DFT results

Task: estimate the r2SCAN+rVV10 result for Cl$_{6}$LiLuRb$_{2}$ (Fm$\bar{3}$m).
Answer: heat of formation -2.47 eV/atom

Q: What does r2SCAN meta-GGA give for As$_{4}$BaRh$_{6}$ (P$\bar{6}$m2)?
A: The average volume per atom is 16.2 Å³/atom.

Q: What does r2SCAN meta-GGA give for Al$_{5}$CuRh$_{4}$ (P4/mmm)?
A: The NN Cu–Al separation is 2.57 Å and the NN Rh–Al separation is 2.57 Å.

Q: What does r2SCAN meta-GGA give for ClMnO$_{2}$Sr (Cmcm)?
A: The mean Mn spin magnetic moment including the spin polarization it induces is 3.94 μ_B.

Q: What does r2SCAN+U give for CuFO$_{3}$Ta (P$\bar{1}$)?
A: The average volume per atom is 12.5 Å³/atom.

Task: estimate the r2SCAN+U result for Ca$_{2}$O$_{6}$WZr (P2$_{1}$/c).
Answer: bulk modulus B$_{0}$ 171 GPa

Task: estimate the HSE06 hybrid DFT result for Cu$_{2}$NaPSe$_{4}$ (I$\bar{4}$2m).
Answer: computed minimum vertical gap between the valence and conduction bands 2.12 eV and computed E$_{g}$ (with SOC) 1.96 eV

Task: estimate the r2SCAN meta-GGA result for TaNi2Zn (P4/mmm).
Answer: N(E$_{F}$) with SOC 0.55 per eV per atom and cohesive energy E$_{c}$ including the spin-orbit interaction 4.76 eV/atom

Task: estimate the r2SCAN meta-GGA result for PuS$_{8}$Ta$_{4}$ (C2/m).
Answer: heat of formation -1.36 eV/atom

Task: estimate the r2SCAN+rVV10 result for Ba2MgPd2Al (Ibam).
Answer: width of the hyperbolic region 0.00 eV and mean imaginary part of the interband dielectric function from 800 to 2500 nm 33

Q: What does r2SCAN meta-GGA give for Zr6SnBi2 (P-62m)?
A: The computed VBM–CBM gap is 0.00 eV.

Task: estimate the r2SCAN meta-GGA result for Cs$_{2}$F$_{6}$NaSb (R$\bar{3}$m).
Answer: in-plane electron effective mass m*$_{ab}$ 2.3 m0

Task: estimate the r2SCAN meta-GGA result for Ag$_{2}$Sr$_{2}$Zn$_{15}$ (R$\bar{3}$m).
Answer: Ag 4d orbital occupancy per atom 9.9, band center ε_4d − E$_{F}$ of occupied Ag states -5.28 eV, Zn 3d orbital occupancy per atom 10 and band center ε_3d − E$_{F}$ of occupied Zn states -7.63 eV

Q: What does r2SCAN meta-GGA give for S$_{3}$TcU (Pnma)?
A: The partial DOS of U 6d states at E$_{F}$ per eV and U atom is 0.077, the partial DOS of U 5f states at E$_{F}$ per eV and U atom is 1.02, the partial DOS of Tc 4d states at E$_{F}$ per eV and Tc atom is 0.89 and the partial DOS of S 3p states at E$_{F}$ per eV and S atom is 0.059.

Task: estimate the r2SCAN shifted to the HSE06 gap result for NbO2F (Cc).
Answer: refractive index along the b axis at 589 nm 1.88, n$_{c}$(589 nm) 2.05 and n(589 nm) for E ⊥ bc 2.25

Q: What does r2SCAN+U give for AgCuF$_{4}$ (C2/c)?
A: The convex hull distance ΔE$_{hull}$ is 66 meV/atom and the calculated density is 5.63 g/cc.